{"formula": "VSn3O8", "sg": "Immm", "xc": "MACE-MPA-0 (machine-learned potential)", "bulk modulus [GPa]": 181}
{"formula": "InGa6P7", "sg": "R3m", "case": "-2% biaxial strain in the (0001) plane", "xc": "MACE-MPA-0 (machine-learned potential)", "average volume per atom [Å³ per atom]": 21}
{"formula": "CsRbLi3I5", "sg": "Cm", "xc": "SCAN", "computed bandgap [eV]": 4.5}
{"formula": "RhNbO4", "sg": "I41md", "xc": "PET-MAD-S 1.6 (machine-learned potential)", "average volume per atom [Å³ per atom]": 11}